Computed values

Fe₂PtNi₅ (Pmmm, orthorhombic) by PET-OMat-S (machine-learned potential) -> V/N 12 A^3/atom
Sn₂GeSeTe₂ (P3m1, trigonal) by PET-OMat-S (machine-learned potential) (remark: without LO-TO splitting) -> highest Γ-point phonon frequency 157 1/cm
L12 TaRh₃ (Pm3̄m, cubic) by r2SCAN -> near-Fermi-level density of states (DOS, window half-width ≈ 0.2 eV) 0.483 states/eV per atom, Fermi velocity averaged over the Fermi surface 5.674 10⁵ m/s
Ca₄Ga₂Mn₂O₁₁ (P4/mmm, tetragonal) by PET-OMat-S (machine-learned potential) (remark: not the ground state) -> c44 54.41 GPa
beta-MoSi₂ (P6₂22, hexagonal) by PBEsol -> theoretical density 6.345 g/cm^3, nearest-neighbor distance averaged over all atoms 2.554 Å, unit-cell edge length a 4.580 Å, lattice parameter c 6.574 Å, mean distance between the molybdenum site and the 10 closest atoms 2.612 Å; vs expt.: density = 6.32 g/cm³ (β, CrSi2 type), a = 4.59, c = 6.55 Å (β, hexagonal)
RhPb (P6₃/mmc, hexagonal) by PBE -> frequency of the lowest Γ-point optical mode (negative values denote imaginary frequencies) 98.97 1/cm
cubic perovskite PbSnO₃ by PBEsol -> electron effective mass 0.24 m₀
NbMoSe₄ (Cm, monoclinic) by GFN1-xTB (tight binding) -> V/N 18 A^3/atom